Computed values

Compound, System, Theory, Pt–O interatomic distance [Å], Center-to-ligand Pt-Br separation [Å], θ_Br-Pt-Br [degrees], Smallest ∠(Br–Pt–O) [degrees], Largest Br–Pt–O bond angle [degrees]
gaseous PtOBr2⁺, "doublet, cation of: dibromooxoplatinum", ωB97X-D3(BJ), 1.686, 2.264, 115, 122, 123